Computed values

r²SCAN gives Ba4Ru4AsP3 [I4mm] a bulk modulus of 37 GPa.

PET-OMat-S (machine-learned potential) predicts that Mg<sub>4</sub>Hf<sub>3</sub>ZrNi<sub>8</sub> [I4/mmm] has a bulk modulus of 119 GPa.

r²SCAN gives K<sub>5</sub>LiAs<sub>2</sub> [R-3m] a bulk modulus of 16 GPa.

MACE-MPA-0+D3(BJ) (machine-learned potential) predicts that ScCuOS [P4/nmm] has a bulk modulus of 125 GPa.